At the HSE06 level, interstitial Ga near the interface of amorphous SiO2 on amorphous InGaZnO4 (model 2) (2.3 Å into the amorphous SiO2 from interface 2, bonded to 4 O at charge +3, bonded to 1 O at charge +1) (remark: one site in one model; not converged with the cell's size; its depth differs with its charge; this method missed its lab check) shows a transition level above valence band of amorphous InGaZnO4 (+3/+1) of 2.31 eV, a transition level below conduction band of amorphous InGaZnO4 (+3/+1) of 0.32 eV, a transition level above valence band of amorphous SiO2 (+3/+1) of 3.16 eV and a transition level below conduction band of amorphous SiO2 (+3/+1) of 4.31 eV.